DFT results

Formula  System  Theory  Remark  Shortest distance from the molecule's In to the surface's O [Å]  Height of the precursor's In above the undisturbed layer's top heavy atom [Å]  Net Bader charge of the adsorbed molecule [e]
amorphous SiO2 with 4.1 OH/nm²  trimethylindium adsorbed on a full inhibitor layer of (dimethylamino)trimethylsilane (bound by SiMe3(NMe2) + H* → SiC3H9* + C2H7N; 2.8 per nm²), less one molecule per cell,, surface cell area 1.45 nm²  r²SCAN+rVV10  one patch of a glass that a learned potential made; the slab has a lower form  2.49  0.2  -0.01